Formula  Symmetry  Theory  Bulk modulus [GPa]
Ti2Ta2In  No. 139  DFT (PBEsol)  140